DFT results

- IrCo$_3$TaW (R3m): HSE computed bandgap energy 0.00 eV
- RbPbCl$_3$ (rubidium lead trichloride) (R$\bar{3}$): LDA (remark: doubtful: it includes the strain energy of another functional's geometry) E$_{form}$ -1.60 eV per atom
- Ba2Cd2AsSbF2 (P4mm): PET-MAD-S 1.6 (machine-learned potential) E$_{form}$ -2.07 eV per atom
- Sn$_3$Hf$_2$S$_4$Se$_6$ (P3m1), +1.5% biaxial strain parallel to (0001), zero out-of-plane strain: r2SCAN+rVV10 computed minimum vertical band gap 1.405 eV